Calculated properties

r2SCAN+rVV10 run on α-cristobalite SiO2(101) slab with single (Q3) silanols at a coverage of 4.9 nm⁻², C atom (in C8H13HfO; bonded to 3 H and O) of the adsorbed product of the step O-H* + Hf(MeCp)2Me(OMe) → O-Hf(MeCp)Me(OMe)* + MeCpH, 0.61 nm⁻² coverage (remark: the product may have lower forms) finished: C–H bond length = 1.09 Å, C–O bond length = 1.41 Å, Δz above the uppermost heavy atom of the adsorbate-free surface = 1.7 Å
RPBE-D3//r2SCAN+rVV10 run on SiH2Cl2 adsorbed on bare Si(100), with buckled dimers (p(2×2)), coverage 0.85 per nm², reacted: split into SiH2Cl (on Si) and Cl (on Si), 1 Si-Cl bond opened (remark: the same calculation in r2SCAN+rVV10 missed its lab check; other products may be lower) finished: reactive adsorption energy relative to the gas-phase molecule (negative = exothermic) = -2.09 eV
HISS run on wurtzite GaN (P63mc), N on Ga's site, net spin 1 μB at charge -1 and 2 μB at charge -2 (remark: the spin is unsure; such values missed their lab check) finished: relaxation energy in charge state -1, from the equilibrium geometry of charge state -2 = 0.99 eV, electron–phonon coupling strength (Huang–Rhys factor) in charge state -1, from the geometry of charge state -2 = 19, effective vibrational energy ħΩ of the charge -1 state along the -1/-2 configuration coordinate = 50 meV, relaxation energy in charge state -2, from the equilibrium geometry of charge state -1 = 1.15 eV, electron–phonon coupling strength (Huang–Rhys factor) in charge state -2, from the geometry of charge state -1 = 20, effective vibrational energy ħΩ of the charge -2 state along the -1/-2 configuration coordinate = 56 meV
transition-state theory on optB88-vdW//r2SCAN+rVV10 run on a-Si3N4 surface bearing 4.3 NH2 groups and 4.3 NH groups per nm², reaction [C5H7O2]* + Ru(PhEt)(Et-chd) → [C5H7O2]Ru(PhEt)* + Et-chd (Ru(PhEt)(Et-chd) = (1-ethyl-1,4-cyclohexadiene)(ethylbenzene)ruthenium) at a full inhibitor layer of acetylacetone (enol) (bound by Hacac + NH2* → C5H7O2* + NH3; 3.4 per nm²), less one molecule per cell,, 1.16 nm² periodic slab, gas held at 10 Pa (remark: not checked against measurements; its edge-sharing tetrahedra may be unusually reactive; no saddle was found; one patch of a glass that a learned potential made; the products lie above the transition state; the slab has a lower form; with estimated vibrations) finished: log10 of the fraction of impinging molecules that react at 250 °C = -18.8